DFT results

| formula | symmetry | system | method | DOS within ~0.4 eV of EF [states/eV per atom] |
|---|---|---|---|---|
| RuCo8S8 | I4/mmm | Cl substituting for S (4-fold site), 1 in 16 | mBEEF | 0.501 |